Within HSE, Hf2GeN4 (I-42d) (-2.4% uniaxial strain parallel to [001]) is found to have a volume of 12.5 Å³ per atom.